Simulation summary

Formula, Symmetry, Functional, Remark, Result
KUSbO6, Ima2, DFT-HSE06, -, theoretical direct band gap 3.40 eV; theoretical band gap in the presence of spin-orbit coupling 3.22 eV; theoretical minimum direct band gap with spin-orbit coupling 3.22 eV
rhombohedral MnO12Re2Sr4, R-3m, DFT-HSE06, -, theoretical direct band gap 1.54 eV; theoretical band gap in the presence of spin-orbit coupling 1.48 eV
La4PdO7, C2/m, GW (G0W0@r2SCAN), -, theoretical direct band gap 2.60 eV; quasiparticle weight at the valence band maximum 0.74; quasi-particle pole strength at the conduction band bottom 0.76; theoretical band gap in the presence of spin-orbit coupling 2.09 eV; theoretical minimum direct band gap with spin-orbit coupling 2.58 eV
Pr2ThS5, Pnma, DFT-HSE06, 4f levels left out, theoretical direct band gap 2.22 eV; theoretical band gap in the presence of spin-orbit coupling 2.15 eV; theoretical minimum direct band gap with spin-orbit coupling 2.15 eV
monoclinic Cl2Cu2FrI, P2_1/m, DFT-HSE06, -, theoretical direct band gap 3.42 eV; theoretical band gap in the presence of spin-orbit coupling 3.35 eV; theoretical minimum direct band gap with spin-orbit coupling 3.35 eV
orthorhombic BaO7P2Sr, Pnma, DFT-HSE06, -, theoretical direct band gap 6.99 eV; theoretical band gap in the presence of spin-orbit coupling 6.99 eV
cubic GePtS, P2_13, DFT-HSE06, -, theoretical direct band gap 1.92 eV; theoretical band gap in the presence of spin-orbit coupling 1.52 eV; theoretical minimum direct band gap with spin-orbit coupling 1.88 eV
orthorhombic KPtRbSe2, Imm2, r2SCAN+rVV10, -, theoretical direct band gap 1.85 eV; theoretical band gap in the presence of spin-orbit coupling 1.23 eV
orthorhombic Ca7N6Ru, Pbcn, DFT-HSE06, -, theoretical direct band gap 1.18 eV; theoretical band gap in the presence of spin-orbit coupling 1.19 eV
orthorhombic BGdO4Sr, Pnma, DFT-HSE06, -, theoretical direct band gap 5.70 eV
tetragonal BaLa2PtTe5, P4/mbm, DFT-HSE06, -, theoretical direct band gap 0.67 eV; theoretical band gap in the presence of spin-orbit coupling 0.66 eV; theoretical minimum direct band gap with spin-orbit coupling 0.66 eV
monoclinic CrF6Y, C2/m, DFT-HSE06, -, theoretical direct band gap 5.80 eV